Computed values

rev-vdW-DF2 gives SiH₄* + F* → SiH₃* + HF* on the Si-terminated PtSi(011) surface (b < a < c) a Si-H distance in the transition state (breaking bond) of 2.00 Å, a H-F distance in the transition state (forming bond) of 1.25 Å, a magnitude of the transition state's imaginary frequency (rigid slab) of 1269 cm-1, a net Bader charge on the adsorbate in the transition state of -0.38 e and a zero-point correction to the forward barrier of -0.12 eV.

RPBE ΔSCF on r2SCAN+rVV10 geometries predicts that a Cl atom (bonded to Al of the surface) of reacted HCl (split into Cl (on Al) and H (on Al)) on bare Al(111) (coverage 0.91 per nm²) (remark: its lab check passed, but had no case like this; other products may be lower) has a core-level Cl 2p3/2 binding energy (from the Fermi level, calibrated to one measured line) of 198.12 eV.

CCSD(T)//ωB97X-D3(BJ) gives gaseous PH2Ph (name: phenylphosphine) (remark: not checked against measurements) a vertical ionization energy of 9.37 eV and an adiabatic ionization energy of 8.38 eV.

LAK on r2SCAN geometries gives an O atom (neighbours Ga at 1.82 Å (which has 3 O), Ga at 1.87 Å (4 O), Zn at 1.93 Å (4 O); 2.93 Å from the defect) at an O vacancy (charge +1; the missing O was bonded to 2 In and 1 Ga; nearest metals In at 2.4 Å, In at 2.5 Å, Ga at 3.1 Å, Ga at 3.1 Å and In at 3.5 Å) in amorphous InGaZnO₄ with a low mass density of 5.24 g cm⁻³ (remark: not checked against measurements; a learned potential made the glass; this form is never the stable one in HSE06) an isotropic ¹⁷O hyperfine coupling of -42.9 MHz, a principal ¹⁷O hyperfine value (smallest in size) of -31.4 MHz, a principal ¹⁷O hyperfine value (middle in size) of -31.9 MHz and a principal ¹⁷O hyperfine value (largest in size) of -65.4 MHz.

ωB97M-V//ωB97X-D3(BJ) predicts that gaseous AlMe(OAc) (name: (acetato)(methyl)aluminium) has a Al 3p share of the orbital emptied by vertical ionization of 39 %, a Al 3s share of the orbital emptied by vertical ionization of 33 %, a C 2p share of the orbital emptied by vertical ionization of 12 %, a O 2p share of the orbital emptied by vertical ionization of 4 %, a share of the orbital emptied by vertical ionization that lies outside the free atoms' occupied shells of 7 % and a root-mean-square radius of the orbital emptied by vertical ionization of 1.8 Å.

optB88-vdW//rev-vdW-DF2 predicts that the CCHO adsorbate on Ru(101̄5) (remark: the same calculation in rev-vdW-DF2 missed its lab check) has a formation energy (against CH4(g), H2O(g) and H2(g)) of 1.40 eV.

r2SCAN meta-GGA predicts that O-vacancy defect near the interface of an amorphous Al₂O₃ film on amorphous InGa₃Zn₂O₈ (2.3 Å into the amorphous InGa3Zn2O8 from interface 2, total charge +1, reaction: H in the O vacancy → the vacancy + H on a nearby anion) (remark: one path at one site in one model; the products have a lower arrangement; only H's modes are counted; not checked against measurements) has a zero-point correction to the forward barrier (with hydrogen) of -0.080 eV, a zero-point correction to the forward barrier (with deuterium) of -0.056 eV, a zero-point correction to the reverse barrier (with hydrogen) of -0.206 eV, a zero-point correction to the reverse barrier (with deuterium) of -0.146 eV, a zero-point correction to the reaction energy (with hydrogen) of 0.126 eV and a zero-point correction to the reaction energy (with deuterium) of 0.089 eV.

r2SCAN-D4//ωB97X-D3(BJ) predicts that gaseous GeMe2(CF3) (name: dimethyl(trifluoromethyl)germanium) (remark: not checked against measurements) has a vertical ionization energy of 8.30 eV, an adiabatic ionization energy of 7.30 eV, a vertical electron affinity of 1.14 eV, an adiabatic electron affinity of 1.95 eV and an anion vertical detachment energy of 2.51 eV.

transition-state theory on r2SCAN+rVV10 predicts that the reaction AsH2* → AsH* + H* (decomposition of an adsorbed fragment; the group's H moves to a surface Si atom that is bonded to its site, and its As atom bonds to a surface Si atom that is bonded to its site) at neighbouring atoms of two dimers in one row (Si-AsH2 and Si-H) on otherwise clean Si(001)-2×1 (2.36 nm² cell) (remark: this method missed its lab check on barriers; a state with two lone dangling bonds may have a lower, spin-polarized form; the reference surface isn't in its lowest form) has a log10 of the rate constant of crossing the barrier in s⁻¹ (400 °C) of 9.1, a log10 of the rate constant of crossing the barrier in s⁻¹ (600 °C) of 9.9, a log10 of the rate constant of crossing the barrier in s⁻¹ (800 °C) of 10.3 and a log10 of the rate constant of crossing the barrier in s⁻¹ (1000 °C) of 10.7.

r2SCAN+rVV10 predicts that the reaction Si-O + HBr → Si-Br + H-O of one molecule with one Si-O bond in SiO₂ (amorphous) (with the unreacted molecule near a typical 1.62 Å bond between the Si to be attacked (4 O neighbors) and the leaving O (2 Si neighbors, bond angle 128°)) (remark: a learned potential made the glass) has a Bader charge of the attacked Si of 3.27 e, a Bader charge of the leaving O of -1.61 e, a Bader charge of the molecule's Br of -0.22 e and a Bader charge of the transferred H of 0.22 e.

PBE0-D3(BJ)//ωB97X-D3(BJ) predicts that the gas-phase EI fragmentation pathway SbO(OH) + e⁻ → Sb(OH) + O⁺ + 2e⁻ (remark: not checked against measurements) has a thermochemical threshold energy at 0 K of 18.43 eV.

r2SCAN+rVV10 gives the reaction Hf(NMe2)4 → HfC8H24N4(H)* (in which the surface's O-H bond parts, with what it took from the surface in brackets; Hf(NMe2)4 = tetrakis(dimethylamido)hafnium) at a full inhibitor layer of iodoethane (bound by EtI → C2H5* + I*; 1.7 per nm²), less one molecule per cell, on a-HfO₂ with a surface OH coverage of 6.7 per nm² (slab cell with a surface area of 1.19 nm²) (remark: not checked against measurements; one patch of a glass that a learned potential made) a reaction energy (from the separated reactants to the adsorbed products) of -2.35 eV.

ωB97M-V//ωB97X-D3(BJ) predicts that the gas-phase dissociative ionization e⁻ + GeCl3(SMe) → GeCl2(SMe)⁺ + Cl + 2 e⁻ (remark: not checked against measurements) has a thermochemical threshold energy at 0 K of 11.43 eV.

harmonic transition-state theory on optB88-vdW//rev-vdW-DF2 gives scission of SiH₃Cl* into SiH₂Cl* and H* on the (011) face of IrSi terminated by Si (axes b < a < c) (remark: the same calculation in rev-vdW-DF2 missed its lab check on barriers) a log10 of the forward rate constant in s⁻¹ (200 °C) of 11.3, a log10 of the forward rate constant in s⁻¹ (300 °C) of 11.3, a log10 of the forward rate constant in s⁻¹ (400 °C) of 11.3, a log10 of the backward rate constant in s⁻¹ (300 °C, per site at unit coverages) of 0.7 and a log10 of the reaction probability per collision from the gas (300 °C) of -0.4.

PBE0-D3(BJ)//ωB97X-D3(BJ) gives gaseous GaMeF2 (name: difluoro(methyl)gallium) a vertical ionization energy of 11.98 eV.

TASK gives Zn_Al near the a-Al₂O₃/a-InGaZn₄O₇ interface (5.2 Å deep in the a-Al₂O₃ layer measured from interface 1, bonded to 4 O) (remark: one site in one model; one charge is only metastable; the glass itself may hold the carrier; the same calculation in HSE06 missed its lab check) a transition level above valence band of amorphous InGaZn4O7 (+1/0) of -0.18 eV, a transition level above valence band of amorphous InGaZn4O7 (+1/-1) of -0.13 eV and a transition level above valence band of amorphous InGaZn4O7 (0/-1) of -0.09 eV.

a collision-limit estimate on CCSD(T)//PBE0-D3(BJ) predicts that the gas-phase reaction CHBr3 → CHBr2 + Br (remark: not checked against measurements) has a log10 of an upper bound on the high-pressure rate constant in s⁻¹ (200 °C) of -10.0, a log10 of an upper bound on the high-pressure rate constant in s⁻¹ (300 °C) of -5.2 and a log10 of an upper bound on the high-pressure rate constant in s⁻¹ (400 °C) of -1.8.

r2SCAN meta-GGA gives the point defect N_Ge in ordered Ge₀.₂₅Si₀.₇₅ in P4̄m2 (alloy with an ordered atomic arrangement) (remark: may be far off, from a poor partition) a Bader charge of the N atom (defect charge +1) of -2.16 e, a Bader charge of the N atom (defect charge 0) of -2.27 e and a Bader charge of the N atom (defect charge -1) of -2.29 e.

HSE06 on r2SCAN+rVV10 geometries predicts that polar orthorhombic (Pca21) ZrO2 with Al on 6.25% of the cation sites and compensating vacancies on 1.56% of the O sites ((111) film at +1% biaxial strain, one quasi-random Zr30Al2O63 cell, uniform polarization reversal with the polar and spacer layers swapping roles) (remark: not checked against measurements) has a switching barrier of 25.1 meV per formula unit.

transition-state theory on PBEsol with r2SCAN+rVV10's prefactor gives the isolated Al adatom on Cu(111) at an A step (square microfacet) (remark: the same calculation in r2SCAN+rVV10 missed its lab check on barriers) a rate per path of descending the step by a hop (25 °C) of 46000 s⁻¹, a rate per path of descending the step by a hop (100 °C) of 1.8e+06 s⁻¹, a rate per path of descending the step by a hop (250 °C) of 1.2e+08 s⁻¹ and a rate per path of descending the step by a hop (400 °C) of 1.2e+09 s⁻¹.

RPBE//rev-vdW-DF2 gives dissociation of adsorbed SiH₃OC(CH₃)(CHC(CH₃)(O)) into acac* and SiH₃* on Rh(111) (acac: acetylacetonate) (remark: a lower, chelated state may have been missed; the barrier may be far too high, as the path may not begin at the reactant's lowest pose; it probably has a faster way to split; no saddle was found on the path; a reactant or product has no intact minimum; further bonds break past the saddle; the reactant is unbound in this method, so this means little; the top lies below the separated reactants or products) an energy of the proposed path's top above the adsorbed reactant of -0.13 eV.

r2SCAN + Boltzmann transport with electron-phonon scattering gives BaPd in Cmcm (lattice constants a < c < b) (remark: this method missed its lab check; may not be converged) a phonon-limited resistivity at 295 K (along a) of 52.6 μΩ cm, a phonon-limited resistivity at 295 K (along b) of 46.3 μΩ cm, a phonon-limited resistivity at 295 K (along c) of 24.1 μΩ cm, a phonon-limited resistivity at 295 K (from the conductivity's mean over directions) of 36.6 μΩ cm and an electron mean free path at 295 K, as ρλ over the phonon-limited resistivity of 25.5 nm.

rev-vdW-DF2 gives the CsCl-type RuSi(110) slab with one Ta-for-Si substitution 2.1 Å below its Ru/Si-terminated surface a height of Ta above the clean surface's top atoms of -2.05 Å, a displacement of Ta from the lattice site of 0.06 Å, a distance from Ta to the nearest Ru of 2.52 Å, a distance from Ta to the nearest Si of 2.92 Å, a Bader charge of Ta of 1.36 e and a largest displacement of a host atom of 0.14 Å.

optB88-vdW//r2SCAN+rVV10 predicts that bis(cyclopentadienyl)dihydridomolybdenum adsorbed on β-Si₃N₄(0001) surface with OH and NH densities of 6.0 and 6.0 nm⁻², respectively (slab cell with a surface area of 1.50 nm²) (remark: not checked against measurements; the slab has a lower form) has a molecular adsorption energy (negative if bound) of -0.96 eV.

HSE06 on r2SCAN+rVV10 geometries predicts that the polar Pca2₁ phase of HfO₂ with 3.12 cat.% Si (stress-free, one SQS (Hf₃₁SiO₆₄), homogeneous switching, polar layers become spacers and spacers become polar) (remark: not checked against measurements; may be too low, as this method's own top may lie elsewhere; another path to the same state is lower) has a switching barrier of 24.9 meV per formula unit.

optB88-vdW//r2SCAN+rVV10 gives the reaction Mo(CO)6 → Mo(CO)5* + CO* at a full inhibitor layer of hexafluoroacetylacetone (enol) (bound by Hhfac → C5HO2F6* + ½ H2; 2.6 per nm²), less one molecule per cell, on bare Mo(110) (1.54 nm² cell) (remark: not checked against measurements; the top may be a constrained point on the way into the layer) a transition-state energy (relative to the separated reactants) of -0.51 eV and a shift of the transition-state energy by the inhibitor (inhibited less uninhibited surface, each at its best site) of 3.81 eV.

r2SCAN+rVV10 predicts that a neutral B atom on Ge's site in clean Ge(001)-2x1 with its in-plane lattice constant changed by −3.0% (lateral cell area of 1.20 nm²) (remark: this method missed its lab check) has a segregation energy from the ninth atomic layer to the sixth atomic layer (negative if favourable) of -0.02 eV.

harmonic transition-state theory on RPBE//rev-vdW-DF2 gives the reaction Ti(Cp)* → Ti* + (Cp)* on Si/Ti-terminated C54-TiSi2(131) (axes a < b < c) (remark: a much lower path may exist) a log10 of the forward rate constant in s⁻¹ (200 °C) of -6.2, a log10 of the forward rate constant in s⁻¹ (300 °C) of -2.8, a log10 of the forward rate constant in s⁻¹ (400 °C) of -0.4 and a log10 of the backward rate constant in s⁻¹ (300 °C, per site at unit coverages) of 5.4.

a collision-limit estimate on PBE0-D3(BJ) gives the gas-phase reaction SiPhF3 → SiF3 + Ph (remark: not checked against measurements) a log10 of an upper bound on the high-pressure rate constant in s⁻¹ (200 °C) of -29.8, a log10 of an upper bound on the high-pressure rate constant in s⁻¹ (300 °C) of -21.3 and a log10 of an upper bound on the high-pressure rate constant in s⁻¹ (400 °C) of -15.3.

DFT (PBEsol) gives B-steps, running along a close-packed direction with triangular microfacets, on the (111) surface of NiSi₂ (fluorite structure, unreconstructed, terrace ending in a whole Si-Ni-Si layer, one layer high, from the vicinal (553) surface with terraces 14.3 Å wide, lowest-energy edge termination in PBEsol at midway chemical potentials, whose least coordinated atom is Ni with 6 neighbours, stoichiometric, mean over the Si atoms with 7 neighbours within 2.80 Å) an outward displacement from the bulk site (normal to the vicinal surface) of -0.02 Å and a mean change in its bond lengths from the bulk of -0.9 %.

PBEsol (partly with r2SCAN force constants) + T-matrix and Boltzmann transport predicts that As on O's site in α-Ga2O3 in R-3c (charge -1, no free-carrier scattering, 1e20 defects/cm³) (remark: the same calculation in r2SCAN missed its lab check on dopants that give free carriers) has a mean phonon-defect scattering rate from the mass change alone (1.5 THz) of 0.20 ns⁻¹, a mean phonon-defect scattering rate from the mass change alone (2 THz) of 0.71 ns⁻¹, a mean phonon-defect scattering rate from the mass change alone (3 THz) of 5.1 ns⁻¹, a mean phonon-defect scattering rate from the mass change alone (4 THz) of 11 ns⁻¹, a mean phonon-defect scattering rate from the mass change alone (6 THz) of 15 ns⁻¹ and a mean phonon-defect scattering rate from the mass change alone (8 THz) of 20 ns⁻¹.

harmonic transition-state theory on optB88-vdW//rev-vdW-DF2 gives the surface reaction SiH₂N(CH₃)₂_ads → SiHN(CH₃)₂_ads + H_ads on CoSi(100), Co/Si termination (remark: the same calculation in rev-vdW-DF2 missed its lab check on barriers) a log10 of the forward rate constant in s⁻¹ (200 °C) of 9.8, a log10 of the forward rate constant in s⁻¹ (300 °C) of 10.4, a log10 of the forward rate constant in s⁻¹ (400 °C) of 10.9 and a log10 of the backward rate constant in s⁻¹ (300 °C, per site at unit coverages) of 12.6.